1. Nb6Al7 [R-3m]: r2SCAN ⟨V_Bader⟩(Nb) 17.9 Å³, ⟨V_Bader⟩(Al) 14.9 Å³
2. RhCu5Au2 [I4/mmm]: r2SCAN ⟨V_Bader⟩(Rh) 15.9 Å³, ⟨V_Bader⟩(Cu) 11.2 Å³, ⟨V_Bader⟩(Au) 17.4 Å³
3. Sc3Fe4Si4 [Immm]: r2SCAN ⟨V_Bader⟩(Sc) 10.7 Å³, ⟨V_Bader⟩(Fe) 13.8 Å³, ⟨V_Bader⟩(Si) 19.2 Å³
4. CoGa4Al [I4/mcm]: r2SCAN ⟨V_Bader⟩(Co) 16.8 Å³, ⟨V_Bader⟩(Ga) 16.9 Å³, ⟨V_Bader⟩(Al) 7.8 Å³
5. BaSr2Mg2Ga2 [R-3m]: r2SCAN ⟨V_Bader⟩(Ba) 33.2 Å³, ⟨V_Bader⟩(Sr) 25.7 Å³, ⟨V_Bader⟩(Mg) 16.0 Å³, ⟨V_Bader⟩(Ga) 58.4 Å³
6. B2 MgPd: r2SCAN ⟨V_Bader⟩(Mg) 5.5 Å³, ⟨V_Bader⟩(Pd) 25.9 Å³
7. C16H28Cl6MnN4 [P-1]: r2SCAN+rVV10 ⟨V_Bader⟩(N) 12.4 Å³, ⟨V_Bader⟩(H) 4.8 Å³, ⟨V_Bader⟩(Mn) 11.4 Å³, ⟨V_Bader⟩(C) 10.1 Å³, ⟨V_Bader⟩(Cl) 31.8 Å³
8. Sr3Os2O10 [C2/m]: r2SCAN ⟨V_Bader⟩(Sr) 16.6 Å³, ⟨V_Bader⟩(Os) 9.3 Å³, ⟨V_Bader⟩(O) 13.9 Å³